DFT results

| formula | symmetry | case | functional | remark | result |
|---|---|---|---|---|---|
| HCl adsorbed on 4H-SiC(0001), with one H on each top Si atom | - | coverage 1.02 per nm², intact | ωB97M-V//r2SCAN+rVV10 | not checked against measurements | ΔE_ads (negative means binding) -0.12 eV |
| N(CH3)2* → CH3NCH2* + H* on Ru(0001) | - | - | r2SCAN+rVV10//rev-vdW-DF2 | not checked against measurements | ΔE_rxn (species adsorbed separately) -0.37 eV |
| loss of H⁺ from [Ti(OH)2(H2O)4]⁺ to give [Ti(OH)3(H2O)3] in water | - | - | LC-ωPBE-D3(BJ)/SMD//B3LYP-D4 with no outer waters and a literature proton hydration energy | the same calculation in ωB97M-V/SMD missed its lab check; the method's mean absolute error on like measurements is 4.1 log units | acidity constant pK_a at 25 °C 10.1 |
| 2H-MoS2 | P63/mmc, #194 | Ce_Mo center | r2SCAN+rVV10 | this charge state isn't settled | Bader charge of the Ce atom in charge state 0 1.65 e |
| gas-phase dissociative ionization e⁻ + AlCl2(StBu) → AlCl2 + StBu⁺ (rearranged) + 2 e⁻ | - | - | r2SCAN-D4//ωB97X-D3(BJ) | not checked against measurements | minimum energy thermochemically required for the reaction at 0 K 9.92 eV |
| amorphous InGaZnO4 surface with OH at an areal density of 6.9 nm⁻² | - | Cl atom (in Cl2HOZr; bonded to Zr; accepting an H bond from O; one of 2 alike) of the adsorbed product of the step O-ZrCl3* + H2O → O-ZrCl2(OH)* + HCl (earlier: ZrCl4 binds at O-H and loses Cl as HCl), coverage 0.86 per nm² | r2SCAN+rVV10 | one small patch, and a learned potential made the glass; the surface is metastable, as it has a lower form; the product may have lower forms | d(Cl–Zr) 2.47 angstrom; H···A contact length of the accepted hydrogen bond (D = O) 2.41 angstrom; z coordinate relative to the highest non-hydrogen atom of the slab without adsorbate 1.2 angstrom |
| m-HfO2(010) with TiN(001) top and bottom electrodes | - | added Y atom (bonded to 7 O at 2.10 to 2.67 Å and 1 N at 2.87 Å; 2.8 Å into the monoclinic HfO2(010) from the electrode's outer plane) at Y on Hf's site (2.8 Å into the monoclinic HfO2(010) from the electrode's outer plane) in a stack | LAK ΔSCF on r2SCAN geometries | atoms' shifts narrowly missed their lab check; one small model of the interface; the stack has a lower, rebuilt form; the oxide's binding energies are probably too high | Y 3d core-level shift relative to the free YF3 molecule (solid BE from EF, molecular BE from E_vac) -7.98 eV |
| CdTe | F-43m | in tension along [110], other stresses relaxed | r2SCAN | - | transverse strain perpendicular to the loading direction and to [001] at 26.2% tensile strain 1.3 %; transverse strain perpendicular to the loading direction and to [001] at 27.5% tensile strain 1.0 % |